Simulation summary

tetragonal rutile stannic oxide, Mg-on-Sn substitution, charge -1, spin 1/2, about Cs symmetry, nucleus: Sn with 6 O at 2.02 to 2.09 Å, 4.78 Å from the atom with the most spin, mean of 2 alike | PBEsol on HSE06 geometries (remark: the isotropic part lacks core polarization) | isotropic ¹¹⁹Sn hyperfine coupling constant A_iso: 37.1 MHz | anisotropic ¹¹⁹Sn hyperfine coupling constant b (A∥ = a + 2b): -0.33 MHz